Simulation summary

According to r²SCAN+U, Rb2InPuBr6 in P21/c has a Pu-projected spin moment magnitude from a calculation with spin-orbit coupling of 4.64 μ_B and a total spin mag. moment incl. SO coupling of 4.85 μB per formula unit.